Computed values

When SiMeCl3 adsorbed on α-cristobalite SiO2(101) with 4.9 single silanols per nm² (adsorbed as the whole molecule, 0.61 per square nanometre) is calculated with r²SCAN+rVV10, the distortion energy of the surface on adsorption is 0.07 eV, the deformation energy of the adsorbate is 0.01 eV, the ΔE_int of the deformed adsorbate and slab is -0.56 eV and the non-local van der Waals contribution to the adsorption energy is -0.27 eV. We ran r²SCAN+rVV10 on TiCl4 adsorbed on hydroxylated α-Al2O3(0001), with 15.3 bridging OH per nm² (coverage 0.73 per nm², intact) and found that its distortion energy of the surface on adsorption is 1.52 eV, its deformation energy of the adsorbate is 3.76 eV, its ΔE_int of the deformed adsorbate and slab is -6.58 eV, its non-local van der Waals contribution to the adsorption energy is -0.57 eV, its ΔZPE of adsorption is 0.02 eV and its top harmonic vibrational wavenumber of the adsorbate is 375 1/cm.